Computed values

hydroxylated α-cristobalite SiO2(101) (single silanols, 4.9 OH/nm²), band of the Si-O stretch of OH bonded to Si (mixed with the bend of OH bonded to Si; motion of the slab's own bonds; the higher in wavenumber of 2 such; 2 modes per cell) at the reacting site before the step O-H* + Hf(MeCp)2Me(OMe) → O-Hf(MeCp)2Me* + MeOH, 1.6 nm² cell by DFT-PBEsol (remark: not checked against measurements; rough, from few k-points) → infrared intensity per cell, sum of the two in-plane polarizations 140 km/mol